Simulation summary

1. CaCoRhP2 in I-4m2: r2SCAN (remark: metallic, and in good metals electrons carry most of the heat) ratio of bulk modulus to shear modulus 1.47, speed of sound (longitudinal) 6.26 km s⁻¹, S-wave velocity V_S 3.74 km s⁻¹, average elastic wave velocity v_m 4.14 km s⁻¹, Debye temperature (Θ_D) 500 K, κ_L,min 1.3 W/(m K)